First-principles data

According to r²SCAN, the (110) surface of MgZrPtPd [F-43m] (9.2 Å film) (remark: doubtful) has a DOS near E_F (about ±0.2 eV) of 0.609 states/eV per atom.
At the PBEsol level, the (100) surface of tetragonal Sr4PbSe5 [No. 87] (14.7 Å film) shows an ionization energy of 4.32 eV.
At the LAK level, monoclinic BaSrBiCl [No. 8] (remark: doubtful) shows an effective mass of electrons of 0.44 m_e.
According to PBEsol, the (110) surface of HfTiTaPd [P4mm] (9.1 Å film) has an electron work function of 4.22 eV.